Fe9O10 (P-1, #2); HSE; V/N: 10 Å³/atom
CdSnSe (Cmme, #67); r²SCAN+rVV10; V/N: 26 Å³/atom